{"compound": "O substituting for N at the Σ7 (21-30) twin boundary in WC-type TaN", "system": "solute on the most highly compressed N site, 0.90 nm² of boundary per solute atom", "method": "r²SCAN", "remark": "not checked against measurements", "energy change on moving the solute from a substitutional site in bulk TaN to the segregation site [eV]": -1.18}